Simulation summary

DFT (PBEsol) predicts that TaMoIr3Co3 (space group Amm2) (+1.5% biaxial strain in the (010) plane) has a longest distance from Co to its first shell of neighbours of 2.811 Å and a strain normal to the (010) plane of -0.984 %.

MACE-MPA-0 (machine-learned potential) gives CsInClBr (space group P4mm) a volume of 36 Å³/atom.